DFT results

| Compound | Case | Theory | Remark | Result |
|---|---|---|---|---|
| Rh2 adsorbed on the α-cristobalite SiO₂(101) surface with 4.9 Si-H groups per nm² | lowest-energy configuration found, surface reaction allowed | PBEsol | the same calculation in r2SCAN+rVV10 missed its lab check; it reacts with the surface, and a lower structure may well be missing | E_b/n relative to isolated adatoms (positive = attractive) 1.08 eV; excess energy per atom relative to the bulk metal 2.28 eV; cluster binding energy per atom with respect to atoms in vacuum (> 0 if bound) 4.40 eV |
| α-Al₂O₃(0001)-supported Ir_6 cluster (bare support) | lowest-energy structure found, unreacted with the surface | r2SCAN+rVV10 | this method missed its lab check | E_b/n relative to isolated adatoms (positive = attractive) 2.76 eV; excess energy per atom relative to the bulk metal 2.61 eV; cluster binding energy per atom with respect to atoms in vacuum (> 0 if bound) 4.97 eV; splitting energy into 4-atom + 2-atom adsorbed clusters 3.82 eV; splitting energy into 3-atom + 3-atom adsorbed clusters 4.29 eV |
| titanium cluster (n = 3) on a bare theta-phase TaN(0001) substrate with an tantalum-terminated surface | lowest-energy structure found, unreacted with the surface | r2SCAN+rVV10 | this method missed its lab check; the program warned about an electronic state; the slab's magnetism may be an artefact | E_b/n relative to isolated adatoms (positive = attractive) -0.09 eV; dissociation energy for loss of one atom as an isolated adatom 0.28 eV; excess energy per atom relative to the bulk metal -0.27 eV; cluster binding energy per atom with respect to atoms in vacuum (> 0 if bound) 5.14 eV |
| Pd_3 adsorbed on NH-for-N substituted TiN(111) (the next N layer fully replaced by NH) | lowest-energy structure found, unreacted with the surface | PBEsol | the same calculation in r2SCAN+rVV10 missed its lab check; an idealized termination | E_b/n relative to isolated adatoms (positive = attractive) 0.60 eV; dissociation energy for loss of one atom as an isolated adatom 1.20 eV; excess energy per atom relative to the bulk metal 2.27 eV; cluster binding energy per atom with respect to atoms in vacuum (> 0 if bound) 2.18 eV |
| Nb ad-cluster of 2 atoms on W(110) | lowest-energy structure found, unreacted with the surface | RPBE | the same calculation in r2SCAN+rVV10 missed its lab check | E_b/n relative to isolated adatoms (positive = attractive) 0.19 eV; dissociation energy for loss of one atom as an isolated adatom 0.37 eV; excess energy per atom relative to the bulk metal 0.21 eV; cluster binding energy per atom with respect to atoms in vacuum (> 0 if bound) 6.17 eV |
| W_3 cluster on H-terminated 4H-SiC(0001) (one H per top-layer Si atom) | lowest-energy configuration found, surface reaction allowed | r2SCAN+rVV10 | this method missed its lab check; it reacts with the surface, and a lower structure may well be missing | E_b/n relative to isolated adatoms (positive = attractive) 2.02 eV; excess energy per atom relative to the bulk metal 3.52 eV; cluster binding energy per atom with respect to atoms in vacuum (> 0 if bound) 4.84 eV |
| a 2-atom Ni cluster on Al(111) | lowest form found, unreacted with the surface | RPBE | the same calculation in r2SCAN+rVV10 missed its lab check | E_b/n relative to isolated adatoms (positive = attractive) 0.16 eV; dissociation energy for loss of one atom as an isolated adatom 0.31 eV; excess energy per atom relative to the bulk metal 0.32 eV; cluster binding energy per atom with respect to atoms in vacuum (> 0 if bound) 3.81 eV |
| 2-atom Ta cluster on bare W-terminated WC(0001) | lowest-energy structure found, unreacted with the surface | PBEsol | the same calculation in r2SCAN+rVV10 missed its lab check | E_b/n relative to isolated adatoms (positive = attractive) 0.38 eV; dissociation energy for loss of one atom as an isolated adatom 0.75 eV; excess energy per atom relative to the bulk metal 1.40 eV; cluster binding energy per atom with respect to atoms in vacuum (> 0 if bound) 7.54 eV |
| 2-atom Rh nanocluster on NH₂- and H-functionalized Si(100)-(2×1) (one of each per dimer, all NH₂ along one edge of the row) | lowest-energy configuration found, surface reaction allowed | PBEsol | the same calculation in r2SCAN+rVV10 missed its lab check; may include a change of the surface itself; an atom lies within the surface; it reacts with the surface, and a lower structure may well be missing | E_b/n relative to isolated adatoms (positive = attractive) 0.24 eV; excess energy per atom relative to the bulk metal 0.43 eV; cluster binding energy per atom with respect to atoms in vacuum (> 0 if bound) 6.24 eV |
| 5-atom Ag cluster on clean beta-phase Si₃N₄(0001) | lowest-energy structure found, unreacted with the surface | PBEsol | the same calculation in r2SCAN+rVV10 missed its lab check; the surface is metastable, as it has a lower form; the flat form isn't level | E_b/n relative to isolated adatoms (positive = attractive) 0.28 eV; dissociation energy for loss of one atom as an isolated adatom 0.54 eV; excess energy per atom relative to the bulk metal 0.38 eV; cluster binding energy per atom with respect to atoms in vacuum (> 0 if bound) 2.71 eV; splitting energy into 3-atom + 2-atom adsorbed clusters 0.63 eV |
| In ad-cluster of 4 atoms on Ta(110) | lowest-energy structure found, unreacted with the surface | PBEsol | the same calculation in r2SCAN+rVV10 missed its lab check | E_b/n relative to isolated adatoms (positive = attractive) 0.26 eV; dissociation energy for loss of one atom as an isolated adatom 0.39 eV; cluster binding energy per atom with respect to atoms in vacuum (> 0 if bound) 3.35 eV; splitting energy into 2-atom + 2-atom adsorbed clusters 0.56 eV |
| a 6-atom Ni cluster on Mo(110) | lowest form found, unreacted with the surface | r2SCAN+rVV10 | this method missed its lab check | E_b/n relative to isolated adatoms (positive = attractive) 0.31 eV; dissociation energy for loss of one atom as an isolated adatom 0.53 eV; excess energy per atom relative to the bulk metal 0.05 eV; cluster binding energy per atom with respect to atoms in vacuum (> 0 if bound) 4.79 eV; splitting energy into 4-atom + 2-atom adsorbed clusters 0.60 eV; splitting energy into 3-atom + 3-atom adsorbed clusters 0.59 eV |
| Cu_2 cluster on monolayer MoTe₂ | lowest-energy structure found, unreacted with the surface | HSE06+D3(BJ)//r2SCAN+rVV10 | the same calculation in r2SCAN+rVV10 missed its lab check | E_b/n relative to isolated adatoms (positive = attractive) 0.16 eV; dissociation energy for loss of one atom as an isolated adatom 0.32 eV; cluster binding energy per atom with respect to atoms in vacuum (> 0 if bound) 1.78 eV |
| adsorbed rhenium cluster of 4 atoms on graphene | lowest-energy structure found, unreacted with the surface | PBEsol | the same calculation in r2SCAN+rVV10 missed its lab check | E_b/n relative to isolated adatoms (positive = attractive) 4.47 eV; dissociation energy for loss of one atom as an isolated adatom 6.09 eV; excess energy per atom relative to the bulk metal 4.22 eV; cluster binding energy per atom with respect to atoms in vacuum (> 0 if bound) 4.56 eV; splitting energy into 2-atom + 2-atom adsorbed clusters 4.84 eV |
| Cu_4 on bare Ge(100)-p(2×2) with tilted (buckled) dimers | lowest-energy structure found, unreacted with the surface | HSE06+D3(BJ)//r2SCAN+rVV10 | the same calculation in r2SCAN+rVV10 missed its lab check; an atom lies within the surface; includes the cost of raising sunken adatoms to the surface | E_b/n relative to isolated adatoms (positive = attractive) 0.36 eV |
| Mo4 cluster adsorbed on clean RuO₂(110) | lowest-energy structure found, unreacted with the surface | PBEsol | the same calculation in r2SCAN+rVV10 missed its lab check; includes a change of the slab's own moment; rests on an intact structure that is metastable against reacting with the surface; the slab's magnetism may be an artefact; the flat form isn't level | E_b/n relative to isolated adatoms (positive = attractive) 0.79 eV; dissociation energy for loss of one atom as an isolated adatom 0.39 eV |